Simulation summary

Q: What does r2SCAN+rVV10 give for hexagonal LuSF in P63/mmc?
A: The net magnetic moment μ is 0.0 μB per atom.

Q: What does r²SCAN give for cubic Ba2YMoO6 in Fm-3m?
A: The net magnetic moment μ is 0.1 μB per atom.

Task: estimate the r2SCAN+rVV10 result for LiAg3HfSe4 in P-43m.
Answer: net magnetic moment μ 0.0 μB per atom

Task: estimate the r2SCAN+rVV10 result for rhombohedral Si4Sb in R-3m.
Answer: net magnetic moment μ 0.0 μB per atom

Task: estimate the r²SCAN result for tetragonal Sm2Pt2Hg in P4/mbm (remark: 4f moments left out).
Answer: net magnetic moment μ 0.0 μB per atom

Q: What does GGA-PBEsol give for cubic Ti3HgH3 in Pm-3n?
A: The net magnetic moment μ is 0.0 μB per atom.

Task: estimate the r²SCAN result for tetragonal ScPdCuAu in P4/nmm.
Answer: net magnetic moment μ 0.0 μB per atom

Q: What does GGA-PBE give for tetragonal Sr2CoN2 in I4/mmm?
A: The net magnetic moment μ is 0.3 μB per atom.

Q: What does r²SCAN give for triclinic CuMg(CO3)2 in P-1?
A: The net magnetic moment μ is 0.1 μB per atom.

Task: estimate the r²SCAN result for KLuHgF6 in P-6.
Answer: net magnetic moment μ 0.0 μB per atom

Q: What does r²SCAN give for Fe2WO6 in Pbcn?
A: The net magnetic moment μ is 0.0 μB per atom.

Task: estimate the r2SCAN+rVV10 result for monoclinic CuCdSCl in P2/m.
Answer: net magnetic moment μ 0.0 μB per atom

Task: estimate the r²SCAN result for orthorhombic BaPd5As3 in Cmcm.
Answer: net magnetic moment μ 0.0 μB per atom

Q: What does r2SCAN+rVV10 give for triclinic NbTe3Br6 in P1?
A: The net magnetic moment μ is 0.0 μB per atom.

Task: estimate the r2SCAN+rVV10 result for triclinic MnCrOF5 in P1.
Answer: net magnetic moment μ 0.0 μB per atom

Q: What does r2SCANh give for Ba4ZrTi3O12 in R3m?
A: The net magnetic moment μ is 0.0 μB per atom.

Q: What does r2SCAN+rVV10 give for tetragonal potassium tetrafluoroborate in I41/a?
A: The net magnetic moment μ is 0.0 μB per atom.

Task: estimate the r²SCAN result for hexagonal Zr5MnIn3 in P63/mcm.
Answer: net magnetic moment μ 0.0 μB per atom

Task: estimate the r²SCAN result for rutile magnesium fluoride in P42/mnm.
Answer: net magnetic moment μ 0.0 μB per atom

Task: estimate the GGA-PBE result for hexagonal Ba3Ti3O6(BO3)2 in P-62m.
Answer: net magnetic moment μ 0.0 μB per atom

Q: What does r²SCAN give for triclinic Na2ThGe2O7 in P-1?
A: The net magnetic moment μ is 0.0 μB per atom.

Q: What does GGA-PBE give for rhombohedral B2P in R32?
A: The net magnetic moment μ is 0.0 μB per atom.

Task: estimate the GGA-PBE result for orthorhombic Li2Tl in Cmcm.
Answer: net magnetic moment μ 0.0 μB per atom

Q: What does r²SCAN give for tetragonal ZnReF6 in P4/m?
A: The net magnetic moment μ is 0.0 μB per atom.